First-principles data

Formula & Space group & Theory & Net magnetic moment [μB per atom] \\
\hline
Cd4Te3S & Pmn21 & r2SCAN+rVV10 & 0.00 \\